{"compound": "Ag16ScIn7B8S32(101) surface", "space_group": "I-4", "method": "r²SCAN", "surface energy γ [J/m2]": 0.31}